## fluorinated ZnO(10-10) (wurtzite) with F at 11.9 per nm², surface O atom (bonded to N of the adsorbate; 1.6 Å above the adsorbate-free surface's top heavy atom) beside reacted NF3 (split into NO (with O from the slab, with no bond to the surface) and 3 × F (on Zn)), 0.75 nm⁻² coverage
r²SCAN+rVV10 results
remark: the surface is metastable, as it has a lower form; other products may be lower
O(surface)-N(adsorbate) bond distance: 1.09 Å